A (100) slab of ZrS (ca. 9 Å thick, outermost sulfur exchanged for tellurium) was studied in HISS, where its WF equals 3.82 eV.

Within PBEsol, the (100) surface of ZrRuPdGa (I-4m2) (6.3 Å film) is found to have a WF of 4.14 eV.

the orthorhombic GaPd2Sc2 (100) surface (Immm, #71) (8.5 Å thin film) was studied in vdW-DF3-opt1, where its WF equals 4.29 eV.

Within HSE06, the (11-20) surface of Ba2Pt6GaAs (R-3m) (6.7 Å film) is found to have a WF of 4.31 eV.